DFT results

Within PBE0, BiSbSe3 in R3m (R3m order with 50% unlike pairs) (remark: doubtful: it includes the strain energy of another functional's geometry) is found to have an E − E(R3m order, 33% unlike pairs) of -7.456 meV atom⁻¹.